First-principles data

[r2SCAN] (100) Sc₂YN₃ surface (P2₁/m), 5.6 Å film: surface formation energy = 2.95 J/m²
[r²SCAN+SOC] (010) Mo₂WTa surface (Immm), 9.0 Å film: surface formation energy = 3.09 J/m²
[PET-OMat-S (machine-learned potential)] (101) Zr₄GeSi surface (P4/mcc), 4.1 Å film: surface formation energy = 1.78 J/m²
[r²SCAN+SOC] (101̄0) dihafnium silicide surface (P6̄2m), 6.3 Å film: surface formation energy = 2.35 J/m²
[r2SCAN] (110) Ru₃Sc₄Si surface (P4/mmm), 4.6 Å film: surface formation energy = 1.84 J/m²
[LDA] (101) NiV surface (P4/nmm), 10.3 Å film (remark: doubtful: it includes the strain energy of another functional's geometry): surface formation energy = 3.37 J/m²
[r2SCAN] Cd3SnSe4 (I-42m), (100) surface, 9.4 Å film: surface formation energy = 0.64 J/m²
[r2SCAN] BaMg2Bi2 (I4/mmm), (101) surface, 4.4 Å film: surface formation energy = 0.47 J/m²
[r2SCAN] (110) NiVGe surface (Pnma), 4.6 Å film: surface formation energy = 1.78 J/m²
[PET-OMat-S (machine-learned potential)] (110) Al₂Cu₄Sr₃ surface (C2/m), 12.0 Å film: surface formation energy = 0.80 J/m²
[PET-OMat-S (machine-learned potential)] (110) Co₄Fe surface (I4/m), 8.8 Å film: surface formation energy = 2.51 J/m²
[LDA] (112̄0) NbAlCN surface (P3m1), 9.7 Å film (remark: doubtful: it includes the strain energy of another functional's geometry): surface formation energy = 1.89 J/m²